First-principles data

the gas-phase dissociative ionization e⁻ + GeCp2 → GeCp + Cp⁺ + 2 e⁻ was studied in ωB97M-V//ωB97X-D3(BJ) (remark: not checked against measurements), where its thermochemical threshold energy at 0 K equals 11.08 eV.